According to PBE0-D3(BJ), the gas-phase reaction PbF4 → PbF3 + F has an enthalpy of bond dissociation at 298 K of 285.2 kJ mol⁻¹ and a reaction entropy at a temperature of 298 K and a pressure of 1 bar of 149 J/(mol K).
At the RPBE level, H substituting for Ni in an off-center position in dinickel silicide (Ni₂Si) in No. 62 (Ni (4c), 1NN: Si, 2.32 Å) (remark: not checked against measurements) shows a formation energy above that of the most favorable H site, at the Ni-rich extreme where the formation energy of a native defect falls to zero of 1.40 eV, a formation energy above that of the most favorable H site, at the Si-rich extreme where the formation energy of a native defect falls to zero of 0.00 eV and a formation energy relative to the most stable H site, at the midpoint of the chemical potential range of 0.22 eV.